Computed values

| formula | case | method | remark | transition-state Bader charge of the reacting Cu atom [e] | transition-state Bader charge of the reacting Co atom [e] | transition-state Bader charge of the reacting C atom [e] |
|---|---|---|---|---|---|---|
| bare copper(111) | reaction CCTBA → Co2(CO)5(C6H10)* + CO* (CCTBA = dicobalt hexacarbonyl tert-butylacetylene) at a full inhibitor layer of aniline (bound by aniline → C6H6N* + ½ H2; 5.4 per nm²), less one molecule per cell,, surface cell area 1.48 nm² | r²SCAN+rVV10 | a surface atom is drawn up, over an unknown barrier; an unconfirmed saddle | 0.55 | 0.64 | 0.91 |